* θ-Al2O3 (space group C2/m), Mg-F pair (Mg_Al–F_O), charge +1, spin 1/2, on the O site with 3 Al at a mean 1.83 Å and the Al site with 6 O at a mean 1.93 Å, about C1 symmetry, nucleus: Al with 4 O at 1.73 to 1.83 Å, 1.83 Å from the atom with the most spin: PBEsol on HSE06 geometries (remark: HSE06, which gave the structure, may spread the hole too far; the isotropic part lacks core polarization) isotropic component of the aluminum-27 hyperfine interaction -13.9 MHz, b(²⁷Al) = (A∥ − A_iso)/2 0.65 MHz
* wurtzite AlN (space group P63mc), H-Ca pair (H_i–Ca_Al), charge +1, spin 1/2, about C1 symmetry, nucleus: Al with 4 N at 1.86 to 1.90 Å, 1.9 Å from the atom with the most spin: HSE06 (remark: the isotropic part lacks core polarization) isotropic component of the aluminum-27 hyperfine interaction -28.1 MHz, b(²⁷Al) = (A∥ − A_iso)/2 0.91 MHz